Calculated properties

We ran DFT (r2SCAN) on Fe2CrSi (space group Fm-3m) and found that its calculated energy gap is 0.5 eV. When Mn3NaO6 (space group Cm, monoclinic) is calculated with DFT (PBE), the V/N is 11 Å³/atom. When CoF3·2H2O (space group C2/m, monoclinic) is calculated with r²SCAN+rVV10, the density is 2.81 g/cm3, the formation energy with respect to competing phases is 15 meV atom⁻¹ and the atomisation energy per atom is 3.80 eV atom⁻¹. We ran DFT (PBE) on NbPdCu3S4 (space group P-43m, cubic) and found that its calculated energy gap is 1.2 eV. We ran r²SCAN+rVV10 on Al4BiSe5 (space group Pmm2, orthorhombic) and found that its formation enthalpy is -0.8 eV atom⁻¹. When AlCaSiH (space group P3m1, trigonal) is calculated with DD-RSH-CAM, the calculated energy gap is 0.9 eV. We ran DFT (r2SCAN) on CdTi3C2 MAX phase and found that its formation enthalpy is -0.8 eV atom⁻¹. When Mn3Si (space group Pm-3n) is calculated with DFT (r2SCAN), the net magnetization is 0.0 μ_B/atom.